Calculated properties

Formula & Space group & Method & Shortest Ni nearest-neighbour distance [Å] & Distance from nickel to the furthest atom in its first coordination sphere [Å] \\
\hline
monoclinic PtNi$_{3}$Si$_{4}$ & Pm & GGA-PBE & 2.262 & 2.797 \\
RuNiSi2 & P21 & r²SCAN & 2.347 & 2.888 \\
IrPt2Ni5Si8 & Pm & GGA-PBEsol & 2.247 & 2.778 \\
monoclinic PtNiGeSi & P2$_{1}$ & GGA-PBE & 2.405 & 3.014 \\
monoclinic Ti$_{2}$Ni$_{2}$GeSi$_{3}$ & Pm & GGA-PBE & 2.295 & 2.493 \\
monoclinic PtNi$_{5}$ & P2/m & GGA-PBE & 2.470 & 2.605 \\
Fe2PtPdNi8 & P2/m & GGA-PBE & 2.477 & 2.674 \\
monoclinic Pt$_{3}$NiSi$_{4}$ & Pm & GGA-PBE & 2.364 & 2.877 \\